Simulation summary

rev-vdW-DF2 gives SiCl3 adsorbed on Rh(100) (remark: some starts fell apart, so it may be short-lived) a d_min(Cl–Rh), adsorbate Cl to surface Rh of 2.51 angstrom, a d_min(Si–Rh), adsorbate Si to surface Rh of 2.25 angstrom and a largest Cl-Si bond length inside the adsorbate of 2.25 angstrom.